B3LYP-D4/C-PCM gives the third transition state in the aqueous cleavage of the Ge-O bond of Ge(OH)3-OSiH3 (a cluster model of SiGe's oxide) by OH⁻ (6 further explicit waters, etchant at 1 mol/L, associative path; at this point: Ge-O breaks) a length of the Ge–O bond to the leaving group of 2.555 angstrom and a magnitude of the unstable-mode frequency of 87 cm⁻¹.

B3LYP-D4/C-PCM gives the fifth intermediate in the aqueous cleavage of the Ge-O bond of Ge(OH)3-OSiH3 (a cluster model of SiGe's oxide) by oxalic acid (3 further explicit waters, etchant at 1 mol/L, associative path; at this point: adduct) a length of the Ge–O bond to the leaving group of 1.979 angstrom.

B3LYP-D4/C-PCM gives the third transition state in the aqueous cleavage of the Ge-O bond of Ge(OGeH3)2(OH)-OGeH3 (a cluster model of GeO2) by H3PO4 (3 further explicit waters, etchant at 1 mol/L, associative path; at this point: Ge-O breaks) a length of the Ge–O bond to the leaving group of 2.516 angstrom and a magnitude of the unstable-mode frequency of 71 cm⁻¹.

ωB97X-D3(BJ) predicts that the gas-phase protolysis GeCl4 + H2O2 → GeCl3OOH + HCl has a Ge–O internuclear separation for the new bond in the first-listed product of 1.78 angstrom, a Mayer bond order of the first product's new germanium–oxygen bond of 1.10, a charge on Ge in the first product from Hirshfeld population analysis of 0.47 e, a distance between the newly bonded H and Cl atoms in the second product of 1.28 angstrom and a MBO of the newly formed H–Cl bond in product 2 of 0.99.